DFT results

* rearranged form of fluorinated monoclinic ZrO2(-111), with F, after adsorbing 4.5 HF per nm², removal of one surface atom as H2O(g), 1.33 nm² cell: HSE06//r2SCAN+rVV10 (remark: not checked against measurements; a rebuilt layer, which a real surface needn't reach; an upper bound) removal energy of the most easily removed site found, with surface species providing any ligands 1.13 eV
* initially clean Al(100) after adsorption of 9.4 H atoms per nm², removal of one surface atom as AlH3(g), 1.27 nm² cell: RPBE//r2SCAN+rVV10 (remark: not checked against measurements; an upper bound) removal energy of the most easily removed site found, with surface species providing any ligands 1.14 eV